Simulation summary

Task: estimate the PBE result for the (001) facet of orthorhombic NiGe [Pnma] (5.8 Å film).
Answer: mean density of states in a window of roughly ±0.2 eV centred on E_F 0.514 states/eV per atom

Q: What does PBE give for the (110) surface of SrMg [Pm-3m] (14.8 Å film)?
A: The mean density of states in a window of roughly ±0.2 eV centred on E_F is 0.971 states/eV per atom.

Q: What does PBEsol give for ordered Zr0.5Ti0.5N [P4/mmm]?
A: The mean density of states in a window of roughly ±0.2 eV centred on E_F is 0.408 states/eV per atom.

Task: estimate the PBEsol result for the (100) facet of TiNbCu2 [P2/m] (9.6 Å film).
Answer: mean density of states in a window of roughly ±0.2 eV centred on E_F 1.091 states/eV per atom

Task: estimate the revPBE+D3(BJ) result for SbGaSe2Te [R3m].
Answer: mean density of states in a window of roughly ±0.2 eV centred on E_F 0.149 states/eV per atom

Q: What does SCAN give for the (110) facet of ordered Al0.5Ga0.5As [P4/mmm] (13.4 Å film)?
A: The mean density of states in a window of roughly ±0.2 eV centred on E_F is 0.550 states/eV per atom.

Task: estimate the rVV10 result for a 2D form of In2SbBi [P4mm] (4 layers) (remark: doubtful).
Answer: mean density of states in a window of roughly ±0.2 eV centred on E_F 0.256 states/eV per atom

Task: estimate the vdW-DF-cx result for the (10-10) facet of VMoC2 [R-3m] (4.3 Å film).
Answer: mean density of states in a window of roughly ±0.2 eV centred on E_F 0.544 states/eV per atom

Q: What does r2SCAN give for TiAu2 [I4/mmm]?
A: The mean density of states in a window of roughly ±0.2 eV centred on E_F is 0.451 states/eV per atom, the Fermi-surface average of v_F is 3.153 10⁵ m/s, the spin polarisation near the Fermi level is 45.40 % and the maximum site-projected spin moment is 0.392 μ_B.

Task: estimate the PBE result for a film, in (001) orientation, of Cu (about 7 Å thick, with Sb for the outermost Cu).
Answer: mean density of states in a window of roughly ±0.2 eV centred on E_F 0.371 states/eV per atom

Task: estimate the LDA result for hcp Pd [P63/mmc].
Answer: mean density of states in a window of roughly ±0.2 eV centred on E_F 2.294 states/eV per atom and Fermi-surface average of v_F 2.365 10⁵ m/s

Q: What does PBEsol give for the (10-10) surface of AuCuSn2 [P-3m1] (7.3 Å film)?
A: The mean density of states in a window of roughly ±0.2 eV centred on E_F is 0.547 states/eV per atom.

Q: What does r2SCAN give for the (010) facet of TiNbGe4 [Amm2] (3.7 Å film)?
A: The mean density of states in a window of roughly ±0.2 eV centred on E_F is 0.558 states/eV per atom.

Task: estimate the PBEsol result for the (110) facet of Ti2CN [P4/mmm] (6.4 Å film).
Answer: mean density of states in a window of roughly ±0.2 eV centred on E_F 0.320 states/eV per atom

Task: estimate the PBEsol result for the (001) facet of LaMnSi2 [Cmcm] (10.0 Å film).
Answer: mean density of states in a window of roughly ±0.2 eV centred on E_F 0.599 states/eV per atom, spin polarisation near the Fermi level -15.42 % and maximum site-projected spin moment 2.593 μ_B

Q: What does PW91 give for the (10-10) surface of ZrTi2N3 [P-3m1] (5.3 Å film)?
A: The mean density of states in a window of roughly ±0.2 eV centred on E_F is 0.521 states/eV per atom.

Task: estimate the r2SCAN result for the (110) facet of Ni3Sn4 [C2/m] (11.4 Å film).
Answer: mean density of states in a window of roughly ±0.2 eV centred on E_F 0.581 states/eV per atom

Q: What does r2SCAN give for the (11-20) surface of NbP [P-6m2] (4.9 Å film)?
A: The mean density of states in a window of roughly ±0.2 eV centred on E_F is 0.978 states/eV per atom.

Task: estimate the WC result for a film, in (001) orientation, of NaHg (about 8 Å thick).
Answer: mean density of states in a window of roughly ±0.2 eV centred on E_F 0.445 states/eV per atom

Task: estimate the PBE result for a film, in (010) orientation, of BeNi3Al2 (about 12 Å thick ({110} on the underlying cubic axes), with In for the outermost Al).
Answer: mean density of states in a window of roughly ±0.2 eV centred on E_F 0.550 states/eV per atom

Q: What does r²SCAN+D3(BJ) give for a 2D form of 2H-TaS2 (1 layer)?
A: The mean density of states in a window of roughly ±0.2 eV centred on E_F is 0.759 states/eV per atom.

Q: What does PBEsol give for the (001) facet of Pd2Ni3 [C2/m] (16.4 Å film)?
A: The mean density of states in a window of roughly ±0.2 eV centred on E_F is 1.671 states/eV per atom, the spin polarisation near the Fermi level is -80.68 % and the maximum site-projected spin moment is 0.881 μ_B.

Task: estimate the r2SCAN result for the (010) surface of PdNiGeSi [Pmn21] (17.2 Å film).
Answer: mean density of states in a window of roughly ±0.2 eV centred on E_F 0.386 states/eV per atom

Q: What does PBE give for the (010) facet of Ni2Si [Pnma] (7.4 Å film)?
A: The mean density of states in a window of roughly ±0.2 eV centred on E_F is 0.571 states/eV per atom.

Task: estimate the PBE+D3(BJ) result for a 2D form of 1T-Nb2CS2 [P-3m1] (3 layers).
Answer: mean density of states in a window of roughly ±0.2 eV centred on E_F 0.278 states/eV per atom

Q: What does WC give for a film, in (100) orientation, of TaMoGe2Si2 (about 8 Å thick (on the ordered crystal's own axes))?
A: The mean density of states in a window of roughly ±0.2 eV centred on E_F is 0.596 states/eV per atom.

Task: estimate the PBE result for the (001) facet of PbGe5 [C2/m] (9.8 Å film).
Answer: mean density of states in a window of roughly ±0.2 eV centred on E_F 0.340 states/eV per atom

Task: estimate the PBE result for a (110) film of IrCuAl2 (about 8 Å thick, with Ti for the outermost Al).
Answer: mean density of states in a window of roughly ±0.2 eV centred on E_F 0.622 states/eV per atom, spin polarisation near the Fermi level 3.20 % and maximum site-projected spin moment 0.042 μ_B

Task: estimate the LDA result for the (010) surface of CsYAg8 [C2/m] (9.4 Å film).
Answer: mean density of states in a window of roughly ±0.2 eV centred on E_F 0.467 states/eV per atom

Q: What does r2SCAN give for the (110) facet of ordered Hf0.8Zr0.2C [C2/m] (6.2 Å film)?
A: The mean density of states in a window of roughly ±0.2 eV centred on E_F is 0.214 states/eV per atom.

Q: What does PBE+D3(BJ) give for a 2D form of SnHgSeTe [R3m] (2 layers)?
A: The mean density of states in a window of roughly ±0.2 eV centred on E_F is 0.164 states/eV per atom.

Q: What does LDA give for the (010) surface of TiMoP2 [Imm2] (6.6 Å film) (remark: doubtful: the average over energy may be far from the value at the Fermi level itself, and can even change the other way)?
A: The mean density of states in a window of roughly ±0.2 eV centred on E_F is 0.771 states/eV per atom.